First-principles data

NiAs-type TiAs (under biaxial strain of +0.8% in the (0001) plane) was studied in r²SCAN (remark: without LO-TO splitting), where its highest optical phonon frequency at Γ equals 266 1/cm.

Zr3SiO4 (Imm2) was studied in PBE, where its electronic density of states near the Fermi level (within about 0.2 eV) equals 0.405 states/eV per atom.

Within PBE, HfZrO4 (Pmmn) (under biaxial strain of +0.8% in the (001) plane) is found to have a mean atomic volume of 11.5 A^3/atom.

Within PBEsol, GaAlO3 (Cm) (under biaxial strain of +1.5% in the (001) plane) is found to have a unit cell dimension a of 12.25 Å, a cell parameter along the b axis of 3.027 Å, a lattice parameter c of 5.679 Å, a theoretical density of 4.704 g cm⁻³, a mean nearest-neighbor separation of 1.834 Å and a minimum first-shell distance around O of 1.777 Å.

RuRh (R-3m) was studied in PBEsol, where its average v_F equals 6.087 10⁵ m/s.

Within MACE-MPA-0 (machine-learned potential), RuIrO4 (P21/c) is found to have an E_f of -0.96 eV atom⁻¹.

Ni3Si (Pm-3m) was studied in PBE (remark: doubtful), where its electronic density of states near the Fermi level (within about 0.2 eV) equals 0.474 states/eV per atom.

YLuAl2O6 (P-3m1) was studied in r²SCAN, where its E_f equals -3.58 eV atom⁻¹.

Within HSEsol, a two-dimensional (2D) nanosheet of Sn2ZrTiS8 is found to have an electron affinity of 6.24 eV.

W2CrO9 (Cmmm) was studied in SevenNet-0 (machine-learned potential), where its softest optical mode frequency at q = 0 (negative if unstable) equals -458.2 1/cm.

VIrSi2 (Pmc2_1) (under biaxial strain of -2% in the (001) plane) was studied in rev-vdW-DF2, where its calculated E_g equals 0.00 eV.

Within PBEsol, LaPt5 (P6/mmm) (uniaxial strain ∥ [1-100]: -0.8%) is found to have an E_strained − E_unstrained of 0.790 meV per atom and a uniaxial stress (+ tensile, − compressive) of -1.677 GPa.

ZrWC2 (Pmm2) was studied in r²SCAN, where its longest Zr–X distance (X = first-shell neighbor) equals 2.450 Å.

PtPd4 (R-3m) (uniaxial strain ∥ [0001]: +2%) was studied in r²SCAN, where its electronic density of states near the Fermi level (within about 0.2 eV) equals 1.844 states/eV per atom.

Within PBEsol, Hf3SiO8 (R-3) is found to have a mean atomic volume of 10.2 A^3/atom.

MnCoNi2 (Pmmm) was studied in PET-OMat-S (machine-learned potential), where its Hill-averaged shear modulus G_H equals 70.70 GPa, its polycrystalline Young's modulus (Hill) equals 184.4 GPa and its Γ-point frequency of the computational cell's topmost phonon branch equals 338.6 1/cm.

AlB3N3As (Imm2) was studied in rev-vdW-DF2, where its E_f equals -0.70 eV atom⁻¹.

Sn4CSi3 (Pmm2) was studied in LDA, where its mean atomic volume equals 23.6 A^3/atom.

Within PBEsol, Ti2NbVSi8 (C222) (+6.75% shear deformation between [010] and [100]) is found to have an electronic density of states near the Fermi level (within about 0.4 eV) of 0.322 states/eV per atom, an E_strained − E_unstrained of 18.40 meV per atom and a shear stress of 6.411 GPa.

Zn2ZrTiO6 (R3) was studied in LDA (remark: doubtful: it includes the strain energy of another functional's geometry), where its E_f equals -2.74 eV atom⁻¹.

Within MACE-MPA-0 (machine-learned potential), a two-dimensional (2D) nanosheet of WSeTe (biaxially strained in plane by +1.2%) is found to have an E_strained − E_unstrained of 4.250 meV per atom and a mean in-plane 2D stress (positive = tensile) of 1.636 N/m.

Within revPBE+D3(BJ), Ga4AlP5 (Imm2) (under biaxial strain of -3.6% in the (001) plane) is found to have a m_h* (harmonic average over directions) of 0.245 m_0.

Within PBEsol, CaCo2Ge2 (I4/mmm) is found to have an electronic density of states near the Fermi level (within about 0.2 eV) of 0.450 states/eV per atom, an isotropically averaged Drude plasma energy of 3.768 eV, an ω_p (basal plane) of 3.327 eV, a bare c-axis plasma frequency ω_p,c of 4.522 eV, an orientation-averaged ρλ product of 16.68 10⁻¹⁶ Ω m² and a basal-plane ρλ of 19.17 10⁻¹⁶ Ω m².

Within PBEsol, In7Sb5As2 (R3m) is found to have an E_f of -0.09 eV atom⁻¹.